Computed values

crystal	space group	case	theory	remark	result
orthorhombic ordered Ta0.75Nb0.25N	Pmm2, no. 25	-	r²SCAN	-	ΔHf -1.3 eV/atom
CsBeBrCl2	Cc	-2.4% uniaxial strain along [100]	r2SCANh	-	theoretical minimum vertical band gap 6.534 eV
rhombohedral calcium gold nitride (Ca2AuN)	R3m, no. 160	-	optB88-vdW	doubtful	electron effective mass m* 0.18 m_e
Rb2HfF4Cl2	C2/m	-	SevenNet-0 (machine-learned potential)	without LO-TO splitting	highest Γ-point phonon frequency 552 1/cm
trigonal TiWSi2C4	P3m1, no. 156	-	MACE-MPA-0 (machine-learned potential)	-	volume 12 Å³/atom
tetragonal Y2Sc2CSn2	I4/mmm, no. 139	-	GGA-PBEsol	-	C44 32.11 GPa; Poisson's ratio (Voigt–Reuss–Hill average) 0.234; polycrystalline longitudinal sound velocity 5.258 km/s; polycrystalline shear wave velocity 3.099 km/s; θD from the mean sound velocity 363.1 K
tetragonal lithium silver chloride (LiAg4Cl5)	I4/m, no. 87	-	GGA-PBEsol	-	volume 20 Å³/atom
rhombohedral ScRbC2O6	R-3, no. 148	-	HSE06	-	softest optical mode frequency at q = 0 (negative if unstable) 83.11 1/cm
monoclinic Be3PbTeSSe2	Cm, no. 8	-	GGA-PBEsol	-	arithmetic mean of the Voigt and Reuss shear moduli 23.30 GPa; VRH Young's modulus 61.83 GPa; Poisson's ratio (Voigt–Reuss–Hill average) 0.327; polycrystalline longitudinal sound velocity 4.082 km/s; polycrystalline shear wave velocity 2.071 km/s
tetragonal ordered Mg0.625Cd0.125Zn0.25O	P4/mmm, no. 123	-	GGA-PBEsol	-	static εr 19
Sc2SnAs	R-3m	-	mBEEF	-	ΔHf -1.0 eV/atom
rhombohedral ordered CdS0.2Se0.6Te0.2	R3m, no. 160	uniaxial [11-20] strain of +1.2%	PET-MAD-S 1.6 (machine-learned potential)	without LO-TO splitting	highest Γ-point phonon frequency 271 1/cm